Task: estimate the HISS result for an O vacancy beside 2 Al dopants that replace 2 Hf near the m-HfO2(001)/amorphous SiO2 interface (m-HfO2 side of interface 1, defect-interface separation 0.2 Å) (remark: one site in one model; the defect moves or rebonds away from this site; a nearby site is lower; a lower state of another sort isn't counted; a hybrid's energy for a metal is a doubtful reference; not checked against measurements).
Answer: passivation reaction energy (negative if exothermic) exchanging atoms with fcc Al and hcp Hf (Fermi level at mid-gap of monoclinic HfO2) 6.71 eV